First-principles data

crystal  space group  system  functional  remark  result
Ta in place of one Ti atom 2.2 Å below the TiN(100) surface  -  -  r2SCAN+rVV10 on rescaled rev-vdW-DF2 geometries  the same calculation in rev-vdW-DF2 missed its lab check on pure metals; reference state: run without spin, though it may be magnetic  segregation energy (from the like site 4.2 Å deep, negative if this site is favored) 0.07 eV
Ti  P6₃/mmc  S replacing Ti at the peak of the γ-surface path for a 1/3[1̄21̄0] displacement on (101̄0)  RPBE on r2SCAN geometries  not checked against measurements; a lower structure may be missing  segregation energy (on the site nearest the fault plane, negative if bound) -0.139 eV; segregation energy (on the lowest site near the fault, negative if bound) -0.643 eV
CdSe  P6₃mc  As substituting for Se at the I2 intrinsic stacking fault on (0001), net charge -1 e  r2SCAN (VASP)  not checked against measurements; uncertain by about 0.01 eV from the potential step across the fault  segregation energy (on the site nearest the fault plane, negative if bound, from the side of the polar fault on which the guest's energy is lower) 0.012 eV; segregation energy (on the lowest site near the fault, negative if bound, from the side of the polar fault on which the guest's energy is lower) -0.004 eV
Pt  Fm-3m  V on Pt's site at the top of the slip by 1/6[11-2] on (111)  RPBE on r2SCAN geometries  not checked against measurements; the reference site may not be converged; this method finds another magnetic state  segregation energy (on the site nearest the fault plane, negative if bound) 0.021 eV; segregation energy (on the lowest site near the fault, negative if bound) -0.041 eV
SiC  P6₃mc  interstitial copper atom at a (0001) triple Shockley fault (3SSF) with (5,3) stacking, 4H polytype, Zhdanov notation read towards the Si face, charge state +1  PBEsol on rescaled r2SCAN geometries (VASP)  not checked against measurements; uncertain by about 0.01 eV from the potential step across the fault  segregation energy (on the lowest site near the fault's middle, negative if bound, from the side of the polar fault on which the guest's energy is lower) 0.042 eV
one palladium atom incorporated on the silicon sublattice of ScSi at 2.1 Å below the scandium-terminated (010) face  -  axis convention c < a < b  r2SCAN+rVV10 on rescaled rev-vdW-DF2 geometries  the same calculation in rev-vdW-DF2 missed its lab check on pure metals; reference state: run without spin, though it may be magnetic  segregation energy (from the like site 5.4 Å deep, negative if this site is favored) -0.17 eV
HfN  Fm-3m  Hf vacancy at the coherent twin boundary through the cations on (111)  RPBE on r2SCAN geometries  not checked against measurements; the reference site may not be converged  segregation energy (on the site nearest the fault plane, negative if bound) 1.066 eV; segregation energy (on the lowest site near the fault, negative if bound) 0.258 eV
Pd in place of one Co atom 3.0 Å below the Co/Si-terminated CoSi(100) surface  -  -  rev-vdW-DF2  this method missed its lab check on pure metals  segregation energy (from the like site 4.3 Å deep, negative if this site is favored) -0.13 eV